Calculated properties

gallium monoarsenide (GaAs), vacant Ga site adjacent to a Si-for-As substitution (VGa–SiAs); HSE (remark: Si_As–v_Ga can rearrange into a lower defect; v_Ga can rearrange into a lower defect); binding energy of the complex (energy cost of separating the pair) for (Si$_\text{As}$-Va$_\text{Ga}$)$^{2-}$ formed from Si$_\text{As}^{1-}$ + Va$_\text{Ga}^{1-}$ 0.36 eV; binding energy of the complex (energy cost of separating the pair) for (Si$_\text{As}$-Va$_\text{Ga}$)$^{3-}$ formed from Si$_\text{As}^{1-}$ + Va$_\text{Ga}^{2-}$ -0.31 eV
Sn$_{0.619}$Cr$_{0.381}$Se$_{2}$ in #164, randomly substituted solid solution; r2SCAN+rVV10; average magnitude of the local Cr spin moment (atomic spheres) 2.80 μ_B; average magnitude of the local Se spin moment (atomic spheres) 0.09 μ_B